First-principles data

When the reaction O-H* + ZrCp(NMe2)3 → O-Zr(C5H5)(NMe2)2* + HNMe2 (ZrCp(NMe2)3 = (cyclopentadienyl)tris(dimethylamido)zirconium) at a full inhibitor layer of (dimethylamino)trimethylsilane (bound by SiMe3(NMe2) + H* → SiC3H9* + C2H7N; 2.5 per nm²) on amorphous HfO2 surface with an OH density of 6.7 nm⁻² (at a gas pressure of 10 Pa, in a 1.19 nm² simulation cell) is calculated with transition-state theory on optB88-vdW//r²SCAN+rVV10 (remark: not checked against measurements; a surface atom is drawn up, over an unknown barrier; an unconfirmed saddle; one patch of a glass that a learned potential made; other bonds change too; with estimated vibrations), the log₁₀ of the net reaction rate per surface site (s⁻¹) at 150 °C, side reactions ignored is -17.1, the log₁₀ of the net reaction rate per surface site (s⁻¹) at 250 °C, side reactions ignored is -14.9 and the log₁₀ of the net reaction rate per surface site (s⁻¹) at 350 °C, side reactions ignored is -13.4.

We ran r²SCAN+rVV10 on H2 adsorbed on TiN(111) with a complete layer of O on the next layer's N sites and H on every third O, carrying the product of O-H* + MoOF4 → O-MoOF3* + HF (0.93 nm² supercell) (remark: not checked against measurements) and found that its adsorption energy of the intact molecule, negative when bound is -0.10 eV.